Simulation summary

When MgGeO3 in P21/m (at 2 GPa) is calculated with r2SCAN+D3(BJ) (remark: doubtful), the hole effective mass (harmonic mean over directions) is 3.997 m₀.
We ran DFT (PBEsol) on ferroelectric LiTaO3 in R3c, No. 161 (remark: doubtful) and found that its hole effective mass (harmonic mean over directions) is 3.048 m₀.
We ran DFT (PBEsol) on Mg1 Se2 Te4 Zn5 in P3m1, No. 156 and found that its hole effective mass (harmonic mean over directions) is 0.279 m₀.
We ran PBEsol+D3 on C28Cl14O6 in P21/c (remark: doubtful) and found that its hole effective mass (harmonic mean over directions) is 2.776 m₀.
When Ti3Pt3Ge2Si in Imm2 (+1.6% biaxial strain in the (001) plane, other dimensions held) is calculated with DFT (PBEsol), the hole effective mass (harmonic mean over directions) is 0.736 m₀, the energy relative to the unstrained structure is 9.387 meV atom⁻¹ and the mean in-plane stress (negative in compression) is 5.514 GPa.
We ran DFT (PBEsol) on Lu1 S4 Ta1 in P2/c, No. 13 and found that its hole effective mass (harmonic mean over directions) is 0.390 m₀ and its median of the energy distribution of optical transitions is 3.411 eV.
When Cs3 Te4 V1 in I-43m, No. 217 is calculated with DFT (PBEsol), the hole effective mass (harmonic mean over directions) is 0.946 m₀, the elastic modulus C11 is 26.18 GPa, the elastic modulus C12 is 3.57 GPa and the elastic modulus C44 is -4.25 GPa.
We ran PBEsol+D3 on Li3 Na2 P2 Rb1 in R-3m, No. 166 and found that its hole effective mass (harmonic mean over directions) is 0.730 m₀.
When C5 Si3 Ti2 in I-4m2, No. 119 is calculated with rMS-RPBEl (remark: doubtful), the hole effective mass (harmonic mean over directions) is 0.694 m₀.
We ran SCAN on Ba1 Li2 Nb2 O7 in I4/mmm, No. 139 (on the lattice of Li2SrNb2O7) and found that its hole effective mass (harmonic mean over directions) is 1.542 m₀.
When F2 Pd1 Se2 in P-1, No. 2 is calculated with r2SCAN+rVV10, the hole effective mass (harmonic mean over directions) is 0.683 m₀.
We ran DFT (PBEsol) on NaIn2Br3 in Immm and found that its hole effective mass (harmonic mean over directions) is 0.514 m₀.